Sr2FeO2F2 (space group I4/mmm), -3.6% uniaxial strain along [110], other dimensions held | TM | density of states within about 0.2 eV of the Fermi level: 0.292 states/eV per atom | spin polarisation near the Fermi level: -76.13 % | largest spin moment on one atom: 2.972 μB
InYScAl (space group F-43m) | DFT (LDA) | density of states within about 0.2 eV of the Fermi level: 0.462 states/eV per atom | mean Fermi velocity: 3.358 10⁵ m/s | shear modulus (Hill average): 28.30 GPa | Young's modulus (Hill average): 75.66 GPa | elastic constant C11: 85.99 GPa | elastic constant C12: 72.74 GPa
Pt2CuAs (space group Fm-3m) | vdW-DF | density of states within about 0.2 eV of the Fermi level: 0.643 states/eV per atom | mean Fermi velocity: 4.924 10⁵ m/s
Ti3Si (space group Pm-3m) | AM05 (remark: doubtful: the average over energy may be far from the value at the Fermi level itself, and can even change the other way) | density of states within about 0.2 eV of the Fermi level: 1.230 states/eV per atom